Computed values

Compound  Space group  Case  experiment  Method  Remark  Bulk modulus [GPa]
Au-Ag compound Au₄Ag₃  Immm  -  -  DFT-PBEsol  -  151
Au4Ag2Bi3  C2/m  -  -  PET-OMAD-S (machine-learned potential)  -  89
magnesium copper iodide (MgCu₂I₄)  I4̄2m  -  -  DFT (r2SCAN)  -  22
W5Nb  P4/mmm  -  -  PET-MAD-S 1.6 (machine-learned potential)  -  211
Ni2CuAl4  C2/m  -  -  DFT-PBEsol  -  117
ZrMoS4  C2/m  -  -  r2SCAN+D3(BJ)  -  44
In4As3Sb  P-4m2  -  -  DFT (r2SCAN)  -  53
calcium nickel sulfide (Ca₄NiS₆)  R3̄c  -  -  DFT (r2SCAN)  -  50
W-Ir-Rh compound W₆IrRh  Pm3̄  -  -  MACE-MPA-0 (machine-learned potential)  -  346
strontium nickel zinc germanide (Sr₂Ni₃ZnGe₄)  P4̄m2  constrained to the Sr₂Pt₃ZnGe₄ lattice  -  DFT (r2SCAN)  -  51
RuP  Immm  -  -  hybrid DFT (HSE06)  -  242
Mg-Ag-Ga compound Mg₆AgGa₂  P6̄2m  -  -  DFT-PBEsol  -  51
Fe₃Se₃S  R3̄m  -  -  DFT-PBEsol  doubtful  82
cadmium mercury beryllium selenide (CdHg₃BeSe₅)  Imm2  -  -  PET-MAD-S 1.6 (machine-learned potential)  -  52
CO₂  P4₂/mnm  pressure: 4 GPa  CO2 (Pa-3) at ambient pressure: bulk modulus 6.35 GPa (150 K, adiabatic)  SevenNet-0+D3(BJ) (machine-learned potential)  -  30
La-Au-Ga-Al compound LaAuGa₂Al₄  P4/mmm  -  -  DFT (r2SCAN)  -  90